First-principles data

Crystal	Symmetry	Method	Result
Ba2GaGe3	Fmmm	r2SCAN meta-GGA	nearest-neighbour Ga–Ge distance 2.48 Å; nearest-neighbour Ba–Ge distance 3.52 Å
GaMgCaSr	F-43m	r2SCAN meta-GGA	nearest-neighbour Ca–Mg distance 3.37 Å; nearest-neighbour Sr–Ga distance 3.37 Å